Calculated properties

compound  system  theory  remark  quadrupole coupling C_Q of ⁷¹Ga [MHz]
underdense amorphous InGaZnO4 of density 4.75 g/cm³  Ga atom (bonded to 4 O; 2.78 Å from the defect) at interstitial H (charge -1; as H on metal; nearest metals In at 1.8 Å, Ga at 2.8 Å, In at 3.1 Å, In at 3.1 Å and Zn at 3.2 Å)  LAK on r2SCAN geometries  such values missed their lab check; a learned potential made the glass; usually not the lowest form at this charge  6.0